We ran vdW-DF3-opt2 on PdPtCa₂ (Fm-3m) and found that its density of states within about 0.4 eV of the Fermi level is 0.271 states/eV per atom. When a (001) slab of PoSe₃ (Im-3m) (11.7-Å-thick slab) is calculated with SCAN+rVV10 (remark: doubtful), the density of states within about 0.2 eV of the Fermi level is 0.502 states/eV per atom. We ran DFT-PBEsol on a film, in (001) orientation, of AuPtTi (thickness t ≈ 8 Å (ordered-cell indices)) and found that its lattice constant a is 3.350 Å, its mean distance to the nearest neighbour is 2.702 Å and its height between the outermost atoms is 7.029 Å. We ran PBEsol+D3(BJ) on Ga₃In₁₂Si₂N₁₃ (C2) (far configuration) and found that its theoretical gap between filled and empty levels is 0.000 eV.